Simulation summary

The band of the free N-H stretch of hydrogen-bonded NH2 bonded to Si (the higher in wavenumber of 2 such; one mode per cell) at the reacting site before the step N-H* + N-Hf(NH2)3* → (N)2Hf(NH2)2* + NH3 (earlier: HfCl4 binds at N-H and loses Cl as HCl, then NH3 replaces the grafted group's Cl with NH2, releasing HCl (three times)) on β-Si3N4(0001) with 6.0 NH2 and 6.0 NH per nm² (1.5 nm² cell) was studied in PBEsol (remark: not checked against measurements), where its out-of-plane IR intensity per cell equals 0.3 km/mol. MgZnO2 (Pmc21) with H on 6.25% of the O sites (2.6×10²¹ cm⁻³) (ordered alloy, periodic array of neutral dopants, site beside 2 Mg and 2 Zn, at the undoped r2SCAN lattice, site symmetry m, no spin-orbit coupling) was studied in TASK on r2SCAN geometries (remark: not checked against measurements; another form is close in energy, and other methods may prefer it), where its number of conduction electrons per impurity atom equals 1. The band of the C-C stretch of CH bonded to two C and Ru (mixed with the bend of CH bonded to two C and Ru; the higher in wavenumber of 2 such; 2 modes per cell) at the reacting site before the step O-Ru(C5H5)* + HCOOH → O-Ru(O2CH)* + CpH (earlier: RuCp2 binds at O-H and loses Cp as CpH) on OH-terminated α-cristobalite SiO₂(101) with 4.9 single Si-OH groups per nm² (1.6 nm² cell) was studied in PBEsol (remark: not checked against measurements), where its out-of-plane IR intensity per cell equals 0.4 km/mol. Within r²SCAN, an extra Rh atom in amorphous La2Si2O7 (charge 0, mean over cells' lowest sites) (remark: this method missed its lab check; a learned potential made the glass) is found to have a nearest-neighbor distance of Rh of 2.01 Å. An Y-on-Zr substitution (Y_Zr) in monoclinic zirconium dioxide (net spin 2 μB at charge +1 and 1 μB at charge 0, in a metastable form at charge +1) was studied in HISS + one-dimensional multiphonon theory with HSE06 coupling (remark: the same atoms are lower as another defect; the host also self-traps holes; from an extrapolated curve; near or past the s-wave limit, so it only shows fast capture; such values missed their lab check badly, and real capture can be far faster), where its direct nonradiative multiphonon hole capture cross section at room temperature, initial charge state 0 equals 2.5e-14 cm². Within CCSD(T)//ωB97X-D3(BJ), the gas-phase dissociative ionization e⁻ + BMe3(PMe3) → BMe3 + PMe3⁺ + 2 e⁻ (remark: not checked against measurements) is found to have a 0 K thermochemical threshold energy of 8.58 eV. the reaction AlH₃(N(CH₃)₃)* → AlH₂(N(CH₃)₃)* + H* on a molybdenum (110) surface precovered with 5.3 I nm⁻² (1.12 nm² cell) was studied in harmonic transition-state theory on rev-vdW-DF2 (remark: this method missed its lab check on clean surfaces' barriers; may be too fast, as any rise to the separated fragments isn't counted), where its log10 of the reactive sticking coefficient at 300 °C, neglecting site blocking by the layer equals 0.0. Within PBEsol, cubic yttria (Y₂O₃) [Ia3̄] (bixbyite-type structure, in tension along [100], other stresses relaxed) (remark: the same calculation in r2SCAN missed its lab check; the structure may change to another form before the highest stress; in r2SCAN an instability sets in before the peak) is found to have a theoretical tensile strength, taken at the first true-stress peak of 38.8 GPa. An O atom (bonded to 3 In and 1 Ga; 2.67 Å from the defect) at an O vacancy holding two H (charge 0; as two H on metals; the missing O was bonded to 2 In and 1 Ga; nearest metals Ga at 2.0 Å, In at 2.0 Å, In at 2.2 Å, Ga at 3.2 Å and Ga at 3.4 Å) in a-In–Ga–Zn–O with cation ratio In:Ga:Zn = 3:2:1 was studied in HSE06 on r2SCAN geometries (remark: such values missed their lab check; a learned potential made the glass), where its nuclear quadrupole coupling constant C_Q of ¹⁷O equals 1.58 MHz. Substitutional S on the As site at the As-core 90° Shockley partial in cubic aluminum arsenide (AlAs) [F4̄3m] (Burgers vector 1/6⟨112⟩, line along ⟨110⟩, glide plane (111), core structure: glide set, with the double-period reconstruction, one defect per 16.1 Å of line) was studied in r²SCAN (remark: this method missed its lab check in Si; includes the potential of a charged line, which depends on the cell), where its segregation energy to the dislocation with E_F at VBM + 0.78 eV, sign chosen so that positive means attraction equals 0.84 eV and its segregation energy to the dislocation with E_F at VBM + 1.18 eV, sign chosen so that positive means attraction equals 2.19 eV. Within r2SCAN + transition-state theory with a kT/h prefactor, a threefold-coordinated Ge atom with one dangling bond and three O neighbours, near the interface between GeO₂ and Ge(110) (2.0 Å into the amorphous GeO2 from interface 2, total charge 0, reaction: Ge• + H2 → Ge-H + H) (remark: one path at one site in one model; an end point may not be fully relaxed; not checked against measurements) is found to have a log₁₀ of the forward reaction rate (s⁻¹) including zero-point energy at 125 °C of -1.4 and a log₁₀ of the forward reaction rate (s⁻¹) including zero-point energy at 400 °C of 4.7. Within PBEsol, the band of the bend of OH bonded to Ga and In (the 2nd highest in wavenumber of 3 such; one mode per cell) at the reacting site before the step O-H* + AlMe3 → O-AlMe2* + CH4 on InGaZnO₄ (amorphous, surface OH: 6.9 nm⁻²) (1.2 nm² cell) (remark: such values missed their lab check in r2SCAN+rVV10; one small patch, and a learned potential made the glass) is found to have a harmonic frequency of 923 cm-1.